{"compound": "Rb4PaO5 (rubidium protactinium oxide)", "space_group": "I4, #79", "method": "r²SCAN", "cell volume per atom [A^3/atom]": 21.3}